DFT results

| Crystal | Space group | System | Functional | Remark | Calculated bandgap energy [eV] |
|---|---|---|---|---|---|
| Cu2SnCdO4 | Pmm2, No. 25 | - | hybrid DFT (HSE06) | doubtful | 0.5 |
| C4H8N2S2 | C2/c | at 6 GPa | PBEsol+D3(BJ) | - | 3.1 |
| InGa3SbAs3 | P1 | on the lattice of InAl3SbAs3 | hybrid DFT (HSE06) | - | 0.6 |
| CO2 | P42/mnm, No. 136 | - | evGW0@r²SCAN | - | 11.0 |